Simulation summary

We ran HSE06 hybrid DFT on a Fe6Co5Ni(10-10) slab (space group P-3m1, No. 164) (6.9 Å thick) and found that its E_vac − EF is 4.11 eV.
When a neutral Mo-on-Ga antisite in MoCoGa (space group I4mm) (27-atom cell, from the pure elements) is calculated with HSE06 hybrid DFT (remark: doubtful: it includes the strain energy of another functional's geometry), the formation enthalpy is 0.67 eV.
We ran PBEsol+DMFT on CrCl2I (space group Cmcm, No. 63) (remark: not the ground state) and found that its largest long-lived d-shell local moment in the paramagnetic state is 3.129 Bohr magnetons and its maximum instantaneous local moment of a d shell is 3.306 Bohr magnetons.
When TiCoGe (space group P63mc) is calculated with r2SCAN meta-GGA, the E_form is -0.52 eV atom⁻¹.
When Se on the Te site (Se_Te) in Hf3Te (space group P1, No. 1) (1 out of 8) is calculated with r2SCAN meta-GGA, the energy of substitution is -0.79 eV.
When CdCu5As2S6Se2 (space group Pm, No. 6) (widely separated impurity pair) is calculated with r2SCAN meta-GGA, the closest separation of the Cd atom pair is 6.581 Å.
We ran HSE06 hybrid DFT on a neutral O monovacancy (V_O) in La2Y4Sn3O2 (space group I4/mmm, No. 139) (33-atom cell, μi = μi(pure element)) (remark: doubtful: it includes the strain energy of another functional's geometry) and found that its formation enthalpy is 6.49 eV.
When neutral B at an interstitial site (B_i) in TaSnSe2 (space group P6_3/mmc, No. 194) (32-atom cell, μi = μi(pure element)) is calculated with r2SCAN meta-GGA (remark: doubtful: the cells may differ in a second way, such as a distortion that only some of them made, so their differences needn't come from the stated change), the formation enthalpy is 2.37 eV.
When sodium peroxide (NaO) (space group C2/m, No. 12) is calculated with r2SCAN meta-GGA, the a is 6.468 Å, the unit-cell edge length b is 4.173 Å, the c is 4.365 Å, the density ρ is 2.408 g/cm³, the mean nearest-neighbor separation is 1.917 Å and the average nearest-neighbor distance around Na (CN = 5) is 2.315 Å. In the lab, NaO (hexagonal, P-62m) shows a density of 2.55 g/cm³.
When WC-type zirconium monotelluride is calculated with rev-vdW-DF2, the mean density of states in a window of roughly ±0.4 eV centred on EF is 0.284 states/eV per atom.
When a SrCa2Zn2Ga2(11-20) slab (space group R-3m, No. 166) (11.2 Å thick) is calculated with DFT (PBEsol), the surface energy γ is 0.92 J/m².
We ran DFT-LDA on a neutral Si vacancy (6-fold site) in Hf2ZrNi4Si4 (space group C2/m) (33-atom cell) (remark: doubtful: a label or description may not fit the structure that was computed) and found that its mean density of states in a window of roughly ±0.4 eV centred on EF is 0.462 states/eV per atom.